Simulation summary

Crystal & Space group & Case & Theory & Remark & Result \\
\hline
(110)-oriented AgYCa$_2$ surface & P4mm, no. 99 & t$_{film}$ = 12.9 Å & optB88-vdW & doubtful & mean density of states in a window of roughly ±0.2 eV centred on E$_F$ 1.140 states/eV per atom \\
Ga$_3$BaSi & I4mm, no. 107 & neutral Ga$_{Si}$ center, 45-site supercell, all Δμ = 0 relative to the elemental phases & PBEsol & - & formation energy -0.3 eV \\
(110)-oriented NiV surface & P4/mmm, no. 123 & t$_{film}$ = 7.0 Å & r2SCAN & - & calculated band gap 0.0 eV \\
P2S5 & C2/c & Ge substituting for P, 1 in 8 & LDA & - & calculated widest band gap in the vicinity of the Fermi level 0.741 eV; calculated highest occupied to lowest unoccupied eigenvalue gap 0.074 eV \\
Nb$_3$Ti & Fm$\bar{3}$m, no. 225 & neutral V$_{Nb}$ center (next to 8 Nb), 32 atoms per supercell & r2SCAN & - & mean density of states in a window of roughly ±0.4 eV centred on E$_F$ 1.298 states/eV per atom \\
ZrHf$_6$C$_3$N$_4$ & C2/m, no. 12 & neutral C$_{i}$ center, 42-site supercell, all Δμ = 0 relative to the elemental phases & r2SCAN+SOC & doubtful: it includes the strain energy of another functional's geometry & formation energy 4.5 eV \\
(110)-oriented La$_2$MgCa surface & P4/mmm, no. 123 & t$_{film}$ = 11.3 Å & r2SCAN & - & mean density of states in a window of roughly ±0.2 eV centred on E$_F$ 1.126 states/eV per atom \\
Zn$_5$MgS$_5$Se & P3m1, no. 156 & P$_{Se}$ center, substituted fraction x = 1/4 & PBEsol & doubtful: the moment doesn't fit the electron count, so bands are partly filled on this k-mesh & total magnetization of the cell 0.556 Bohr magnetons; largest atomic spin magnetic moment 0.146 Bohr magnetons \\
ε-titanium monoxide & - & In$_{Ti}$ center (6-fold site), substituted fraction x = 1/18 & r2SCAN+SOC & - & energy of substitution 5.4 eV \\
Y2AuCu4Ga3 & P-4m2 & neutral Cu vacancy (site 1 of 3), 30-atom cell & r2SCAN & - & average outward movement of the atoms coordinating the defect site -0.272 Å; maximum change in position of a host atom 0.303 Å \\
Sn3Ge4SeTe6 & Cm & neutral Se-on-Te antisite (site 6 of 6), 42-atom cell, from the pure elements & HSE06 & doubtful: it includes the strain energy of another functional's geometry & formation energy -0.2 eV \\
NbBe$_{12}$ & I4/mmm, no. 139 & neutral V$_{Be}$ center (10-fold site), 52-site supercell, μ_Nb at the Nb-rich limit & r2SCAN & - & formation energy 1.8 eV \\